Calculations on cubic H<sub>6</sub>IrK<sub>2</sub>Na in Fm-3m, No. 225 (+0.8% biaxial strain in the (110) plane) with PET-MAD-S 1.6 (machine-learned potential) yield an elastic strain energy of 0.365 meV/atom and a mean in-plane normal stress in the tension-positive convention of 0.538 GPa.